First-principles data

Task: estimate the DFT-PBEsol result for diffusion of the O interstitial or interstitialcy along the (11-21) twin boundary in WC-type TaN (remark: not checked against measurements).
Answer: Em along [1-100] 2.96 eV, Em along [11-2-6] 2.96 eV, lowest activation energy for migration along the boundary minus that in the bulk -0.64 eV and migration barrier in the easiest direction minus the bulk's, plus the segregation energy -2.00 eV

Task: estimate the PBEsol on r2SCAN geometries result for vacancy-mediated Mo diffusion in ruthenium aluminide in Pm-3m, #221 (starting from Mo on Ru's site and a vacancy of Ru, whose lowest pair has Mo moved to Al's site) (remark: not checked against measurements; an upper bound; activation energies built on it missed their lab check).
Answer: barrier to long-range 3D migration 2.68 eV and highest saddle-point energy for solute jumps, relative to the most stable solute–vacancy pair 1.94 eV